Crystal  System  Theory  Remark  Result
m-HfO2(001)/a-SiO2 heterostructure  O vacancy (charge 0; 2.0 Å into the amorphous SiO2 from the interface; nearest its centre are Si at 1.4 Å, Si at 1.6 Å and O at 2.3 Å) in a stack  PBEsol on HSE06 geometries  atoms' shifts narrowly missed their lab check; one small model of the interface  initial-state O 1s binding-energy shift caused by the defect (one atom 2.6 Å from the defect's centre, the higher in value of 2 sorts there) 0.14 eV; initial-state O 1s binding-energy shift caused by the defect (one atom 2.8 Å from the defect's centre, the lower in value of 2 sorts there) -0.20 eV; initial-state O 1s binding-energy shift caused by the defect (one atom 2.8 Å from the defect's centre, the higher in value of 2 sorts there) -0.10 eV; initial-state Hf 4f binding-energy shift caused by the defect (one atom 3.2 Å from the defect's centre) -0.05 eV; initial-state O 1s binding-energy shift caused by the defect (one atom 3.3 Å from the defect's centre) 0.08 eV; initial-state O 1s binding-energy shift caused by the defect (one atom 3.4 Å from the defect's centre) 0.04 eV
a-SiO2-coated a-InGaZnO4 (model structure 2)  Ga vacancy with added H (charge -2; 1.1 Å into the amorphous InGaZnO4 from the interface; nearest its centre are O at 0.6 Å, H at 1.3 Å and In at 1.8 Å) in a stack  PBEsol on HSE06 geometries  atoms' shifts narrowly missed their lab check; one small model of the interface; includes a wider rearrangement of the stack; atoms move off their sites  initial-state O 1s binding-energy shift caused by the defect (one atom 0.6 Å from the defect's centre) 0.25 eV; initial-state In 3d binding-energy shift caused by the defect (one atom 1.8 Å from the defect's centre) -1.26 eV; initial-state O 1s binding-energy shift caused by the defect (one atom 2.1 Å from the defect's centre) -1.50 eV; initial-state Zn 2p binding-energy shift caused by the defect (one atom 2.1 Å from the defect's centre) -0.64 eV; initial-state O 1s binding-energy shift caused by the defect (one atom 2.7 Å from the defect's centre) -0.43 eV; initial-state In 3d binding-energy shift caused by the defect (one atom 2.7 Å from the defect's centre) -0.61 eV